With r2SCAN+rVV10 shifted to the HSE06 gap, we obtain for Cs3Ba2USe6 in C2/m a long-wavelength refractive index of 2.18, an optical dielectric constant of 4.74, a real refractive index (589 nm) of 2.36, a double refraction at long wavelengths of 0.048, a birefringence at 589 nm of 0.075 and a direct absorption onset at α = 1 μm⁻¹ of 2.49 eV.
With r2SCAN+U shifted to the HSE06 gap, we obtain for K4VF6 in R-3c, No. 167 a long-wavelength refractive index of 1.44, an optical dielectric constant of 2.08, a real refractive index (589 nm) of 1.45, a double refraction at long wavelengths of 0.009, a birefringence at 589 nm of 0.011 and a νd of 78.
With r2SCAN shifted to the HSE06 gap with spin–orbit coupling, we obtain for KBiSnS3 in P21/m a long-wavelength refractive index of 2.85, an optical dielectric constant of 8.15, a real refractive index (589 nm) of 3.32, a double refraction at long wavelengths of 0.159, a birefringence at 589 nm of 0.265 and a direct absorption onset at α = 1 μm⁻¹ of 1.71 eV.
Calculations on CdInPS in R3m with r2SCAN+rVV10 shifted to the HSE06 gap yield a long-wavelength refractive index of 2.66, an optical dielectric constant of 7.07, a real refractive index (589 nm) of 2.94, a double refraction at long wavelengths of 0.055, a birefringence at 589 nm of 0.007 and a direct absorption onset at α = 1 μm⁻¹ of 1.65 eV.
With r2SCAN+rVV10 shifted to the HSE06 gap, we obtain for Hf2ZrSe6 in C2/m, No. 12 a long-wavelength refractive index of 3.09, an optical dielectric constant of 9.57, a real refractive index (589 nm) of 4.28, a double refraction at long wavelengths of 0.582, a birefringence at 589 nm of 1.502 and a direct absorption onset at α = 1 μm⁻¹ of 1.94 eV.
Calculations on NiAl2Se4 in R-3m with r2SCAN+rVV10 shifted to the HSE06 gap yield a long-wavelength refractive index of 2.61, an optical dielectric constant of 6.79, a real refractive index (589 nm) of 3.01, a double refraction at long wavelengths of 0.053, a birefringence at 589 nm of 0.405 and a direct absorption onset at α = 1 μm⁻¹ of 2.20 eV.
Calculations on HfS2Cl2 in C2/m with r2SCAN+rVV10 shifted to the HSE06 gap yield a long-wavelength refractive index of 2.22, an optical dielectric constant of 4.94, a real refractive index (589 nm) of 2.31, a double refraction at long wavelengths of 0.130, a birefringence at 589 nm of 0.147 and a direct absorption onset at α = 1 μm⁻¹ of 3.29 eV.
Calculations on CdMnPa2O8 in C2, No. 5 with r2SCAN shifted to the HSE06 gap yield a long-wavelength refractive index of 2.35, an optical dielectric constant of 5.53, a real refractive index (589 nm) of 2.47, a double refraction at long wavelengths of 0.090, a birefringence at 589 nm of 0.099 and a νd of 15.